First-principles data

compound  symmetry  system  method  result
TiNb3C2As2  P3m1  (11-20) surface, 4.9 Å film  DFT-PBEsol  work function Φ 4.13 eV
ZrTi3W2Si4  No. 38  -  DFT-PBEsol  DOS within ~0.4 eV of EF 0.448 states/eV per atom; Hill shear modulus 123.4 GPa; Hill Young's modulus EH 304.1 GPa; highest phonon frequency at q = 0 for the cell used in the calculation 498.8 cm^-1; formation energy referenced to the P4/mbm phases of Ti2WSi2 and Zr2WSi2 22.16 meV/atom; Poisson's ratio (Voigt–Reuss–Hill average) 0.232
(11-20) NdAlH6 surface  No. 166  film thickness 6.3 Å  DFT-r2SCAN  EA 4.31 eV
Mn5Ga6  Immm  (010) surface, 9.2 Å film  DFT-PBEsol  DOS within ~0.2 eV of EF 0.684 states/eV per atom; spin polarization near EF -36.51 %; largest atomic spin magnetic moment 3.761 μB
(110) Ni5Ge surface  No. 67  film thickness 8.1 Å  BEEF-vdW  DOS within ~0.2 eV of EF 1.408 states/eV per atom; spin polarization near EF -48.65 %; largest atomic spin magnetic moment 0.418 μB
(110) Nb5W4Mo surface  No. 123  film thickness 4.5 Å  DFT-PBEsol  surface formation energy 2.97 J m-2
Rh4NiZnIn2  No. 123  V_In^0 defect (site 1 of 2), 32-atom cell, chemical potentials of the pure elements  DFT-PBEsol  formation enthalpy 3.32 eV
Pt5Se7Te3  No. 1  Br_Te defect (site 3 of 3), 1 of 6 replaced  rVV10  DOS within ~0.4 eV of EF 0.376 states/eV per atom